Computed values

| compound | space group | case | theory | remark | result |
|---|---|---|---|---|---|
| amorphous SiO$_2$ with 4.1 OH per 100 Å² of surface | - | reaction O-H* + RuCp2 → O-Ru(C5H5)* + CpH (RuCp2 = bis(cyclopentadienyl)ruthenium) at a full inhibitor layer of bis(dimethylamino)dimethylsilane (bound by SiMe2(NMe2)2 + H* → SiC4H12N* + C2H7N; 2.1 per nm²), 1.45 nm² cell | ωB97M-V//r²SCAN+rVV10 | not checked against measurements; one patch of a glass that a learned potential made; the separated products may be too high; the slab has a lower form | reaction energy including product desorption, relative to the separated reactants 2.23 eV |
| interstitial H near the interface of Al2O3 on 4H-SiC(0001) | - | 2.5 Å into the 4H-SiC from interface 1, the Si face, (0001), of 4H-SiC against Al2O3, bonded to 1 C + 1 Si at charge +1, bonded to 3 Si at charge -1 | r2SCAN | one site in one model; its depth differs with its charge; the same calculation in HSE06 missed its lab check | E(+1/-1) − E$_V$ in terms of the 4H-SiC valence band edge 1.61 eV |
| bixbyite diindium trioxide | Ia-3, No. 206 | In vacancy defect neighboring Mg at the In position, charge 0, spin 1, on the In site with 6 O at a mean 2.18 Å and the In site with 6 O at a mean 2.19 Å, about C1 symmetry, nucleus: Mg with 5 O at 2.00 to 2.16 Å, part of the defect, 2.84 Å from the atom with the most spin | HSE06 | the isotropic part lacks core polarization | principal value of A(²⁵Mg) with the lowest magnitude -0.15 MHz; intermediate-magnitude principal value of the ²⁵Mg hyperfine tensor 0.31 MHz; ²⁵Mg principal hyperfine coupling constant of largest magnitude 0.32 MHz |
| (Er, H) co-doped rutile TiO$_2$ (1 Ti-site Er and 1 interstitial H in 8 f.u.) | - | lowest arrangement found, stress-free, space group P1, the ideal rutile cell's axes a ≤ b, single domain at 0 K and fixed strain | LDA | the same calculation in r2SCAN+rVV10 missed its lab check; undoped rutile TiO2 comes out much too soft | minimum principal static relative permittivity 35.5; intermediate principal static dielectric constant 76.0; largest principal static dielectric constant 97.8 |
| a-In–Ga–Zn–O with cation ratio In:Ga:Zn = 4:2:3 | - | In atom (neighbours O at 2.10, 2.11, 2.13, 2.24 and 2.25 Å; nearest metal Zn at 3.06 Å; 2.46 Å from the defect) at an O vacancy (charge +1; the missing O was bonded to 1 In, 1 Ga and 1 Zn; nearest metals Ga at 1.9 Å, Zn at 2.4 Å, In at 2.5 Å, Zn at 2.9 Å and In at 3.5 Å) | HSE06 on r²SCAN geometries | not checked against measurements; a learned potential made the glass; it may ionize in a larger cell; this method's Ga and In couplings were 30 to 70% too small in two measured radicals; the isotropic part lacks core polarization; this form is never the stable one in HSE06 | isotropic hyperfine constant A$_{iso}$ of ¹¹⁵In 142 MHz; principal ¹¹⁵In hyperfine coupling constant of least magnitude 136 MHz; principal value of A(¹¹⁵In) with the second-largest magnitude 137 MHz; largest-magnitude principal value of the ¹¹⁵In hyperfine tensor 152 MHz |
| freestanding ZrO$_2$ membrane with (011) faces and 12 cation layers, derived from the polar oIII polymorph (Pca2_1) | - | polar axis c, bare, faces named by its polarization as cut | r²SCAN+rVV10 | not checked against measurements; the film left that phase as it relaxed, and what it became depends on the search | slab energy in excess of the bulk crystal divided by the total area of both surfaces 1.666 J/m^2; ΔE vs. bulk monoclinic (P21/c) 362.6 meV per cation; vacuum-level shift on going from the negatively to the positively polarised face -0.01 eV |
| amorphous InGaZnO$_4$ quenched at 270 K/ps | - | O atom (bonded to 3 In; to 4 In without the defect; 3.50 Å from the defect) at interstitial H (charge -1; as H on metal; nearest metals Zn at 1.7 Å, In at 1.8 Å, Ga at 2.5 Å, Zn at 3.3 Å and Zn at 3.3 Å) | LAK on r²SCAN geometries | such values missed their lab check; a learned potential made the glass; usually not the lowest form at this charge; the sign means little, as η is near 1 | ¹⁷O quadrupolar coupling constant C_Q -3.63 MHz |
| reaction of H$_3$PO$_4$ with Ge(OH)$_2$F–OGe(OH)$_3$ (model compound for GeO$_2$) that cleaves the Ge–O linkage in aqueous solution | - | 3 further explicit waters, etchant at 1 mol/L, associative path | r²SCAN-D4/SMD//B3LYP-D4 | this method missed its lab check | Gibbs free energy of the reactant complex relative to the separated reactants at 25 °C -9.8 kJ mol⁻¹; Gibbs free energy of the first transition state (Ge-O bond formation) relative to the separated reactants at 25 °C -1.7 kJ mol⁻¹; free energy of intermediate 1 (adduct) at 25 °C with respect to the separated reactants -23.7 kJ mol⁻¹; ΔG of TS2 vs. separated reactants (H transfer, 25 °C) -3.8 kJ mol⁻¹; ΔG(IM2) relative to isolated reactants (adduct, T = 25 °C) -6.8 kJ mol⁻¹; Gibbs free energy of TS3 (Ge-O bond cleavage) relative to the separated reactants at 25 °C 21.2 kJ mol⁻¹ |